ThBeAcN3 [No. 11] was studied in r²SCAN, where its per-atom electron population of the occupied Ac(6d) states equals 1.3, its Ac 6d-band center vs. VBM (occupied states) equals -2.28 eV, its per-atom electron population of the occupied Ac(5f) states equals 0.4, its Ac 5f-band center vs. VBM (occupied states) equals -1.88 eV, its per-atom electron population of the occupied Th(6d) states equals 1.7 and its Th 6d-band center vs. VBM (occupied states) equals -2.36 eV.